Calculated properties

[r2SCAN+U] MnO4Zn3 [#156]: bulk modulus B0 = 140 GPa
[DFT-r2SCAN] Cu2MgZrO4 [C2/m]: bulk modulus B0 = 132 GPa
[DFT-r2SCAN] HfO6Pt2 [#31]: bulk modulus B0 = 230 GPa
[DFT-r2SCAN] C2Hf8O [#12]: bulk modulus B0 = 154 GPa
[r2SCAN+rVV10] Au3Ge5P6 [I-43m]: bulk modulus B0 = 87 GPa
[r2SCAN+rVV10] AgZr3 [#225]: bulk modulus B0 = 96 GPa
[DFT-r2SCAN] perovskite CaHfO3: bulk modulus B0 = 170 GPa
[r2SCAN+U] La4Cu2O9 [Pbcn]: bulk modulus B0 = 119 GPa